Computed values

amorphous SiO$_{2}$ with 4.1 F atoms/nm², surface Si atom (bonded to 3 O, and to Cl of the adsorbate; 3.3 Å below the adsorbate-free surface's top heavy atom) beside reacted MoOCl4 (split into Cl3MoO (on O) and Cl (on Si)), coverage 0.69 × 10¹⁴ cm⁻²; r²SCAN+rVV10 (remark: one small patch, and a learned potential made the glass; the surface is metastable, as it has a lower form; other products may be lower); minimum Si–O bond length 1.61 angstrom; largest bond length d(Si–O) 1.62 angstrom; Si–Cl(ads) bond length 2.04 angstrom
gaseous trimethoxy(propyl)silane (Si(nPr)(OMe)3), Si atom (bonded to 3 O and C), in the isolated-molecule limit; r²SCAN+rVV10; minimum Si–O bond length 1.63 angstrom; largest bond length d(Si–O) 1.64 angstrom; d_Si-C 1.85 angstrom
clean Cu(111), Si atom (bonded to 3 O and C) of intact adsorbed Si(nPr)(OMe)3, coverage 0.67 × 10¹⁴ cm⁻²; r²SCAN+rVV10; minimum Si–O bond length 1.62 angstrom; largest bond length d(Si–O) 1.66 angstrom; d_Si-C 1.84 angstrom; height h above the top non-H atom of the adsorbate-free slab 3.4 angstrom